First-principles data

Within r2SCAN+rVV10, Tl2PdTe2 (Immm) is found to have a density of 8.54 g/cc, an energy relative to competing phases of 47 meV per atom, a cohesive energy of 3.15 eV atom⁻¹ and a D(E_F) of 0.13 per eV per atom.